Calculated properties

When Hf2IrCo2 (100) [P4/mbm, No. 127] (9.9 Å thick film) is calculated with hybrid DFT (HSE06), the calculated band gap is 0.00 eV.